- an O vacancy with added F near the interface of amorphous ZrO2 on amorphous Al2O3, 0.1 Å into the amorphous Al2O3 from interface 1: TASK (remark: one site in one model; the same calculation in HSE06 missed its lab check) transition level above valence band of amorphous ZrO2 (+1/0) 4.23 eV